First-principles data

CrNb₃Se₆ (P1) / DFT-r2SCAN / μ_Cr 3.06 Bohr magnetons
C9H12N2O7S (P-1) / r2SCAN+rVV10 / calculated smallest valence-to-conduction band separation at the same k-point 3.24 eV
Na₃RuO₄ (C2/m) / DFT-r2SCAN / mh at 3° to [100] 11 m0 / b-axis hole effective mass 38 m0
Sc5ZrAs6 (C2/m) / DFT-r2SCAN / elastic constant C11 181 GPa / elastic constant C12 49.4 GPa / elastic constant C13 62.6 GPa / elastic constant C22 181 GPa / elastic constant C23 62.9 GPa / elastic constant C33 167 GPa
Ba₂CuAuAs₂ (P6̄m2) / DFT-HSE06 / calculated E_gap 0.00 eV
AgAuBr₂F₃ (P1̄) / DFT-r2SCAN / energy offset ΔE to the next same-spin valence band 0.22 eV
InGaS₂ (C2/c) / r2SCAN+rVV10 / conduction-band effective mass at 2° from the c axis 0.15 m0 / electron effective mass at 2° from the normal to the bc plane 0.54 m0 / electron m* (∥ b) 0.62 m0
MgNi₃B (Pm3̄m) / DFT-r2SCAN / unscreened Drude plasma frequency ħω_p 3.85 eV / position of the lowest plasmon resonance 16.24 eV / quasi-static Q_LSPR (−ε1/ε2) at 633 nm 0.50 / solar absorptivity of the opaque material 41 % / visible transmittance T_vis at a film thickness of 10 nm 33 % / average interband contribution to Im(ε) in the 800–2500 nm range 35